Computed values

Q: What does LAK on r²SCAN geometries give for an O atom (bonded to 2 In and 1 Zn; to 3 In and 1 Zn without the defect; 1.89 Å from the defect) at interstitial H (charge +1; as a hydroxyl; nearest metals Zn at 2.5 Å, Zn at 2.5 Å, In at 2.6 Å, In at 2.8 Å and In at 3.1 Å) in am-InGaZnO₄ (remark: such values missed their lab check; a learned potential made the glass; includes a lasting rearrangement of the glass)?
A: The ¹⁷O QCC (C_Q) is 4.15 MHz.

Task: estimate the LAK on r²SCAN geometries result for an O atom (bonded to 1 In, 1 Ga and 1 Zn; 2.25 Å from the defect) at interstitial H (charge -1; as a hydroxyl; nearest metals Ga at 2.4 Å, In at 2.5 Å, In at 2.6 Å, Zn at 2.7 Å and In at 3.0 Å) in amorphous oxide with a metal composition of In:Ga:Zn = 2:1:1 (remark: such values missed their lab check; a learned potential made the glass; it may ionize in a larger cell; metals trap two of the electrons, and in HSE06 such forms are almost never as stable as charge +1).
Answer: ¹⁷O QCC (C_Q) 4.12 MHz

Q: What does r2SCAN give for an O atom (bonded to 2 Ga and 1 Zn; to 1 In, 2 Ga and 1 Zn without the defect; 2.58 Å from the defect) at an O vacancy holding one H (charge -1; as H on metal; the missing O was bonded to 2 In and 1 Ga; nearest metals Ga at 1.8 Å, In at 1.8 Å, In at 2.0 Å, Ga at 3.2 Å and Ga at 3.2 Å) in amorphous oxide with a metal composition of In:Ga:Zn = 1:3:2 (remark: such values missed their lab check; a learned potential made the glass; it may ionize in a larger cell; metals trap two of the electrons, and in HSE06 such forms are almost never as stable as charge +1)?
A: The ¹⁷O QCC (C_Q) is 5.64 MHz and the quadrupolar asymmetry parameter η_Q is 0.63.

Task: estimate the HSE06 on r²SCAN geometries result for an O atom (bonded to 3 Ga at 1.84 to 1.96 Å) (the lower in coupling of 2 such) in non-crystalline In-Ga oxide of metal composition In:Ga = 1:2 (defect-free, quenched sample 2) (remark: such values missed their lab check; a learned potential made the glass).
Answer: ¹⁷O QCC (C_Q) 5.34 MHz

Task: estimate the HSE06 on r²SCAN geometries result for an O atom (bonded to 2 In and 1 Ga; 3.73 Å from the defect) at interstitial H (charge -1; as H on metal; nearest metals In at 1.8 Å, In at 1.9 Å, Ga at 2.8 Å, Ga at 3.0 Å and Ga at 3.7 Å) in non-crystalline In-Ga oxide of metal composition In:Ga = 3:1 (remark: such values missed their lab check; a learned potential made the glass; usually not the lowest form at this charge).
Answer: ¹⁷O QCC (C_Q) 5.95 MHz

Q: What does r2SCAN give for an O atom (neighbours Ga at 1.80 Å (which has 4 O), Ga at 1.85 Å (4 O), Zn at 2.06 Å (4 O); 3.22 Å from the defect) at an O vacancy (charge +2; the missing O was bonded to 2 Ga and 1 Zn; nearest metals Ga at 1.8 Å, Zn at 2.0 Å, Ga at 2.7 Å, Zn at 3.0 Å and Zn at 3.5 Å) in amorphous oxide with a metal composition of In:Ga:Zn = 1:3:6 (remark: such values missed their lab check; a learned potential made the glass; includes a lasting rearrangement of the glass; the sign means little, as η is near 1)?
A: The ¹⁷O QCC (C_Q) is 5.29 MHz and the quadrupolar asymmetry parameter η_Q is 0.91.

Task: estimate the r2SCAN result for an O atom (bonded to 3 In and 1 Zn at 1.98 to 2.46 Å) in amorphous oxide with a metal composition of In:Ga:Zn = 5:1:3 (defect-free, quenched sample 4) (remark: such values missed their lab check; a learned potential made the glass; the sign means little, as η is near 1).
Answer: ¹⁷O QCC (C_Q) -2.86 MHz and quadrupolar asymmetry parameter η_Q 0.99

Task: estimate the HSE06 on r²SCAN geometries result for an O atom (bonded to 2 In and 2 Ga; 3.72 Å from the defect) at an O vacancy holding two H (charge +2; as one H on metal and a hydroxyl; the missing O was bonded to 1 In and 3 Ga; nearest metals Ga at 1.9 Å, Ga at 2.2 Å, Ga at 2.3 Å, In at 2.5 Å and Ga at 3.6 Å) in non-crystalline In-Ga oxide of metal composition In:Ga = 1:5 (remark: such values missed their lab check; a learned potential made the glass).
Answer: ¹⁷O QCC (C_Q) 2.31 MHz